First-principles data

orthorhombic SnSi3CGe3 (Amm2, #38)
functional: HSE06
calculated bandgap: 0.00 eV

rhombohedral MoVTaC2 (R3m, #160), (11-20) surface plane, 4.5 Å thin film
functional: HISS+SOC
calculated bandgap: 0.00 eV

beta-barium fluorozirconate, (1 1 0) surface plane, 9.5 Å thin film
functional: HSE03
calculated bandgap: 8.28 eV

tetragonal aluminum monophosphide (P42/mnm, #136), (0 0 1) surface plane, 15.6 Å thin film
functional: HSE06
calculated bandgap: 2.48 eV
experiment: bulk AlP (zincblende, F-43m): band gap 2.43 eV (300 K, indirect)

trigonal Pb2FeC6N6 (P-3, #147)
functional: HISS
calculated bandgap: 5.32 eV

trigonal Al2Pd4Mg3 (P-3m1, #164), (10-11) surface plane, 10.3 Å thin film
functional: HSE03
calculated bandgap: 0.00 eV

tetragonal Ag2BaSb2 (P4/nmm, #129)
functional: r2SCAN+SOC
calculated bandgap: 0.00 eV

Al2PAs, (110) film, about 8 Å thick
functional: HISS+SOC
calculated bandgap: 2.20 eV

hexagonal AlAg5 (P-62m, #189), (10-10) surface plane, 4.3 Å thin film
functional: HSE06
calculated bandgap: 0.00 eV

BaPd2SnSb (P4/nmm)
functional: HISS
calculated bandgap: 0.00 eV

trigonal ZnCdBeTe3 (P3m1, #156), (11-20) surface plane, 8.5 Å thin film
functional: WC
calculated bandgap: 1.83 eV

FeZn2 (Cmcm), (001) surface, 4.2 Å film
functional: HSE06
calculated bandgap: 0.00 eV